DFT results

When a (110)-oriented surface of tetragonal MoV2 [I4/mmm] (8.5 Å film) is calculated with r2SCAN+SOC, the surface energy γ is 2.70 J m⁻². When a (100)-oriented surface of monoclinic AlPt5 [C2/m] (11.5 Å film) is calculated with DFT (LDA) (remark: doubtful: it includes the strain energy of another functional's geometry), the surface energy γ is 2.01 J m⁻². We ran HSE12+SOC on a (100)-oriented surface of monoclinic Bi2In3Sr2 [C2/m] (11.2 Å film) (remark: doubtful: it includes the strain energy of another functional's geometry) and found that its surface energy γ is 0.34 J m⁻². We ran DFT (LDA) on a (100)-oriented surface of orthorhombic NbZrSb [Pnma] (14.7 Å film) (remark: doubtful: it includes the strain energy of another functional's geometry) and found that its surface energy γ is 2.29 J m⁻². We ran r2SCAN+SOC on a (010)-oriented surface of orthorhombic IrTiSc [Pnma] (8.6 Å film) (remark: doubtful: it includes the strain energy of another functional's geometry) and found that its surface energy γ is 1.95 J m⁻². When the (100) surface of In2BP3 [I-4m2] (3.7 Å film) is calculated with DFT-HSE06 (remark: doubtful: it includes the strain energy of another functional's geometry), the surface energy γ is 0.45 J m⁻². We ran DFT-HSE06 on a (100)-oriented surface of monoclinic NbTiSi4 [C2/m] (13.6 Å film) (remark: doubtful: it includes the strain energy of another functional's geometry) and found that its surface energy γ is 1.70 J m⁻². When a (11-20)-oriented surface of hexagonal hafnium lead carbide [P6_3/mmc] (6.7 Å film) is calculated with DFT-HSE06 (remark: doubtful: it includes the strain energy of another functional's geometry), the surface energy γ is 2.04 J m⁻². When a (100)-oriented surface of tetragonal Ni2PdCo [I-4m2] (5.4 Å film) is calculated with DFT-r2SCAN (remark: doubtful: it includes the strain energy of another functional's geometry), the surface energy γ is 2.12 J m⁻². We ran DFT-r2SCAN on a (110)-oriented surface of orthorhombic WNb [Amm2] (8.3 Å film) and found that its surface energy γ is 3.21 J m⁻². When a (11-20)-oriented surface of rhombohedral In4CdSb4S [R3m] (4.5 Å film) is calculated with SevenNet-0 (machine-learned potential), the surface energy γ is 0.23 J m⁻². We ran WC on a (010)-oriented surface of orthorhombic AuKSe [Cmcm] (8.1 Å film) and found that its surface energy γ is 0.24 J m⁻².